Simulation summary

compound & space group & system & theory & remark & result \\
\hline
intermetallic LaBiPb2 & P4/mmm, #123 & - & PBEsol & - & bulk modulus 56 GPa \\
ordered Mg0.4Zn0.6Te & R3m, #160 & (010) facet, 6.6 Å film & PBE+U & - & electron affinity 3.42 eV \\
gallium aluminum arsenide GaAl2As3 & Imm2, #44 & - & PBEsol & - & theoretical width of the largest electronic gap close to EF 1.340 eV; theoretical HOMO-LUMO energy gap ΔEHL 1.340 eV \\
sodium mercury phosphide Na4HgP2 & R-3m, #166 & Si at the P position (Si_P), 1 in 8 & AM05 & doubtful: the moment doesn't fit the electron count, so bands are partly filled on this k-mesh & total spin magnetic moment of the cell 0.778 μB; maximum local spin moment 0.345 μB \\
ordered Sn0.2Si0.8 & C2, #5 & - & PET-OMAD-S (machine-learned potential) & - & highest zone-center phonon frequency of the computed cell 481.9 cm⁻¹ \\
ordered WGe0.5Si1.5 & Amm2, #38 & (010) facet, 4.6 Å film & PBE & - & density of states within about 0.2 eV of the Fermi energy 0.865 states/eV per atom \\
TiHfCN & I-4m2, #119 & - & SCAN & - & density of states within about 0.4 eV of the Fermi energy 0.273 states/eV per atom \\
IrPtGeSi & Pmn21 & (100) surface, 3.6 Å film & PBEsol & - & density of states within about 0.2 eV of the Fermi energy 0.476 states/eV per atom \\
Si3N4 & - & film with its surfaces parallel to the (0001) planes, about 7 Å thick, with Sb for the outermost N & HSE06@PBE & - & theoretical band-gap energy 2.31 eV \\
RhCo & R-3m & - & PBEsol & - & density of states within about 0.2 eV of the Fermi energy 1.516 states/eV per atom; avg. Fermi velocity vF 3.552 10⁵ m/s; spin polarisation of the electronic states near the Fermi level -18.80 %; maximum local spin moment 1.778 μB \\
titanium tin sulfide TiSnS4 & P2/m, #10 & isolated sheet, 2 layers & vdW-DF-cx & doubtful & density of states within about 0.2 eV of the Fermi energy 0.190 states/eV per atom \\
In4AsPN2 & P-42m, #111 & - & LDA & - & ΔE_mix vs. P-43m In4AsP3 and P-43m In4AsN3 58.84 meV per atom \\
intermetallic CaBi2 & Cmcm, #63 & (110) facet, 9.1 Å film & PBEsol & - & average nearest-neighbor distance 3.150 Å; slab thickness d between the centres of the outermost atoms 7.529 Å; shortest nearest-neighbor distance 3.104 Å \\
In2GaN2As & P3m1 & (11-20) surface, 7.2 Å film & PBE+D3(BJ) & doubtful: it includes the strain energy of another functional's geometry & surface energy γ 0.68 J m⁻² \\
rubidium carbide RbC8 & P6/mmm, #191 & (10-10) facet, 8.6 Å film & PET-MAD-S 1.6 (machine-learned potential) & - & surface energy γ 2.68 J m⁻² \\
delafossite LaCuO2 & R-3m & Zn substituting for Cu, 12.5% Zn & PBE & - & unit-cell edge length a 3.870 Å; lattice parameter c 17.10 Å; ⟨d⟩ from the doped site to its 2 NNs 1.874 Å; change in average atomic volume 0.595 % \\